First-principles data

| Crystal | Space group | Functional | ΔHf [eV per atom] |
|---|---|---|---|
| SnSiO4 | I-4 | mBEEF | -2.28 |